Computed values

Compound, Symmetry, Functional, Result
Ba2Pt2Ga, C2/c, DFT-r2SCAN, ε_2^inter(0.5 eV) 52; ε_2^inter(0.75 eV) 42; ε_2^inter(1 eV) 38; ε_2^inter(1.25 eV) 26; ε_2^inter(1.5 eV) 23; ε_2^inter(2 eV) 16
Br2 Ce1 Te2, "C2/m, no. 12", r2SCAN+rVV10, calculated band-gap energy 0.2 eV